Calculated properties

threefold-coordinated Ge atom bonded to two Ge and one O, close to the HfO<sub>2</sub>/Ge(001) interface, 0.4 Å into the Ge from interface 2, the lower (001) face of Ge against HfO2, total charge 0, reaction: Ge• + H2O → Ge-OH + H by LC-ωPBE (remark: one path at one site in one model; the released atom ends up bonded, not free; may include a change elsewhere in the stack; not checked against measurements) → ΔE<sub>FS</sub> vs. DB⁰ + H<sub>2</sub>O(g) 0.41 eV